Computed values

As$_{3}$Ga$_{3}$NSb (No. 38) | PBEsol (remark: without LO-TO splitting) | maximum zone-center phonon frequency (no LO-TO splitting) 492 1/cm
MgCd3HgSeTe4 (Cm) | PET-OMAD-S (machine-learned potential) | heat of formation -0.44 eV/atom
BaInSnH (P3m1) | LDA | calculated band-gap energy 0.48 eV
Mg$_{5}$O$_{6}$Zn (No. 123) | WC | calculated minimum direct band gap 3.737 eV
BaTlO6I (P312) | HSE06 | calculated minimum direct band gap 3.286 eV
CdSeTe$_{2}$Zn$_{2}$ (No. 119) | PET-OMAD-S (machine-learned potential) | bulk elastic modulus 49 GPa
thallium bismuth sulfide (No. 166), at 2 GPa | r2SCAN | calculated minimum direct band gap 0.559 eV; vs measured: TlBiS2 (R-3m) at ambient pressure: band gap 0.4 eV
CrNi (No. 123) | HISS | density of states within about 0.2 eV of the Fermi energy 0.469 states/eV per atom | average v$_{F}$ 5.879 10⁵ m/s